First-principles data

- praseodymium iron aluminum nitride Pr2FeAlN4 (P21/m), double counting: following, bands: pbesol, kelvin: 600, wavelength: 633: PBEsol+DMFT at 600 K with no U on the anions (remark: as a metal, which may be false; 4f levels left out) paramagnetic band gap in the DMFT optical calculation 0.0 eV, 633 nm optical reflectivity within DMFT 27 %, DMFT absorption coefficient at 633 nm 10.0 per μm, DMFT optical spectral weight below 0.5 eV relative to band theory 6 %, DMFT-calculated solar-weighted absorptance of the optically smooth metal 73 %, DMFT-calculated visible light transmission (VLT) through a 10 nm metal layer 61 %
- nickel oxide Ni7O8 (C2/m), double counting: following, bands: r2scan, kelvin: 600, wavelength: 633: r2SCAN+DMFT at 600 K with no U on the anions (remark: as a metal, which may be false) paramagnetic band gap in the DMFT optical calculation 0.0 eV, 633 nm optical reflectivity within DMFT 20 %, DMFT absorption coefficient at 633 nm 16.1 per μm, DMFT optical spectral weight below 0.5 eV relative to band theory 4 %, DMFT-calculated solar-weighted absorptance of the optically smooth metal 80 %, DMFT-calculated visible light transmission (VLT) through a 10 nm metal layer 69 %